{"compound": "monoclinic Hf3ZrO8", "space_group": "P2/m, no. 10", "method": "DFT (r2SCAN)", "hole eff. mass (directional harmonic avg.) [mₑ]": 1.932}
{"compound": "SrCaSnO4", "space_group": "Pmc21", "method": "hybrid DFT (HSE06)", "remark": "doubtful", "hole eff. mass (directional harmonic avg.) [mₑ]": 2.558}
{"compound": "monoclinic Mg2Al3InO8", "space_group": "Cm, no. 8", "method": "hybrid DFT (HSE06)", "remark": "doubtful", "hole eff. mass (directional harmonic avg.) [mₑ]": 2.100}
{"compound": "tetragonal Zn5SSe4", "space_group": "I-4m2, no. 119", "method": "DFT (PBEsol)", "hole eff. mass (directional harmonic avg.) [mₑ]": 0.263, "G_H [GPa]": 29.87, "isotropic Young's modulus in the Voigt–Reuss–Hill (VRH) scheme [GPa]": 78.10, "C11 [GPa]": 115.4, "C12 [GPa]": 32.54}
{"compound": "monoclinic ScAlBi2O6", "space_group": "Cm, no. 8", "method": "DFT (PBEsol)", "hole eff. mass (directional harmonic avg.) [mₑ]": 3.066, "highest phonon frequency at q = 0 for the cell used in the calculation [cm^-1]": 591.8}
{"compound": "tetragonal Na2AgAsS4", "space_group": "I-4, no. 82", "method": "BEEF-vdW", "hole eff. mass (directional harmonic avg.) [mₑ]": 1.225}
{"compound": "trigonal CaInP", "space_group": "P3m1, no. 156", "method": "BLYP+D3", "hole eff. mass (directional harmonic avg.) [mₑ]": 0.224}
{"compound": "rhombohedral Ba3Zn3AsP2H3", "space_group": "R3, no. 146", "method": "DFT (r2SCAN)", "hole eff. mass (directional harmonic avg.) [mₑ]": 1.109}
{"compound": "tetragonal Cs2K2OI2", "space_group": "I4/mmm, no. 139", "method": "r2SCAN+D3(BJ)", "hole eff. mass (directional harmonic avg.) [mₑ]": 3.032}
{"compound": "monoclinic Sn2Ge3Se2S3", "space_group": "Cm, no. 8", "method": "DFT (r2SCAN)", "hole eff. mass (directional harmonic avg.) [mₑ]": 0.197, "highest phonon frequency at q = 0 for the cell used in the calculation [cm^-1]": 259.4}
{"compound": "rhombohedral CaZn2SeO6", "space_group": "R3, no. 146", "method": "DFT (PBEsol)", "remark": "doubtful", "hole eff. mass (directional harmonic avg.) [mₑ]": 4.784}
{"compound": "rhombohedral In2HfN2", "space_group": "R-3m, no. 166", "method": "rVV10", "remark": "doubtful: the gap is so narrow that the bands may be inverted", "hole eff. mass (directional harmonic avg.) [mₑ]": 0.186}
{"compound": "trigonal HfSn3S3Se5", "space_group": "P3m1, no. 156", "method": "r2SCAN+D3(BJ)", "hole eff. mass (directional harmonic avg.) [mₑ]": 0.583}
{"compound": "rhombohedral Co4Sb4TeSe3", "space_group": "R3, no. 146", "method": "MS2", "hole eff. mass (directional harmonic avg.) [mₑ]": 0.316}
{"compound": "monoclinic Na2YBiTe4", "space_group": "P2/m, no. 10", "method": "WC", "remark": "doubtful", "hole eff. mass (directional harmonic avg.) [mₑ]": 0.483}
{"compound": "monoclinic Si3Ge3N8", "space_group": "Cc, no. 9", "method": "GAM", "remark": "doubtful", "hole eff. mass (directional harmonic avg.) [mₑ]": 1.614}
{"compound": "monoclinic InGa2Al2N5", "space_group": "Cm, no. 8", "method": "DFT (PBEsol)", "remark": "doubtful", "hole eff. mass (directional harmonic avg.) [mₑ]": 0.955}
{"compound": "monoclinic Ga3AlSb3As", "space_group": "Cm, no. 8", "method": "TASK", "hole eff. mass (directional harmonic avg.) [mₑ]": 0.119}
{"compound": "cubic NaBaHgBi", "space_group": "F-43m, no. 216", "method": "DFT (PBEsol)", "remark": "doubtful", "hole eff. mass (directional harmonic avg.) [mₑ]": 0.190}
{"compound": "BeAg2SnTe4", "space_group": "I-4", "method": "hybrid DFT (HSE06)", "hole eff. mass (directional harmonic avg.) [mₑ]": 0.287}
{"compound": "AuAlS2", "space_group": "R-3m", "method": "DFT (PBEsol)", "hole eff. mass (directional harmonic avg.) [mₑ]": 0.603, "G_H [GPa]": 30.73, "isotropic Young's modulus in the Voigt–Reuss–Hill (VRH) scheme [GPa]": 82.40, "C11 [GPa]": 113.8, "C12 [GPa]": 38.75}
{"compound": "Li2PbGeTe4", "space_group": "I-42m", "method": "DFT (r2SCAN)", "hole eff. mass (directional harmonic avg.) [mₑ]": 0.440}
{"compound": "trigonal InAl2P2As", "space_group": "P3m1, no. 156", "method": "DFT (LDA)", "hole eff. mass (directional harmonic avg.) [mₑ]": 0.249}
{"compound": "hexagonal ScGaAlN3", "space_group": "P63mc, no. 186", "method": "DFT (r2SCAN)", "hole eff. mass (directional harmonic avg.) [mₑ]": 0.792}
{"compound": "monoclinic Na2Al2S3Se", "space_group": "C2, no. 5", "method": "DFT (PBEsol)", "remark": "doubtful", "hole eff. mass (directional harmonic avg.) [mₑ]": 0.701}
{"compound": "orthorhombic In2Al3P4As", "space_group": "Imm2, no. 44", "method": "DFT (LDA)", "hole eff. mass (directional harmonic avg.) [mₑ]": 0.389}
{"compound": "BaSr2I6", "space_group": "R-3m", "method": "r2SCAN+rVV10", "hole eff. mass (directional harmonic avg.) [mₑ]": 0.803}
{"compound": "tetragonal Ca2ScTaO6", "space_group": "P4/mmm, no. 123", "method": "SOGGA", "remark": "doubtful", "hole eff. mass (directional harmonic avg.) [mₑ]": 0.743}
{"compound": "rhombohedral HfZrRh2P2", "space_group": "R3m, no. 160", "method": "DFT (PBEsol)", "hole eff. mass (directional harmonic avg.) [mₑ]": 0.354, "G_H [GPa]": 61.31, "isotropic Young's modulus in the Voigt–Reuss–Hill (VRH) scheme [GPa]": 164.9, "C11 [GPa]": 268.3, "C12 [GPa]": 137.1}
{"compound": "rhombohedral Pb4SnSTe4", "space_group": "R3m, no. 160", "method": "DFT (r2SCAN)", "hole eff. mass (directional harmonic avg.) [mₑ]": 0.165}
{"compound": "rhombohedral AuIrSe2", "space_group": "R-3m, no. 166", "method": "N12", "hole eff. mass (directional harmonic avg.) [mₑ]": 0.699}
{"compound": "monoclinic K2SnCl2I4", "space_group": "C2/m, no. 12", "method": "HLE16", "remark": "doubtful", "hole eff. mass (directional harmonic avg.) [mₑ]": 1.407}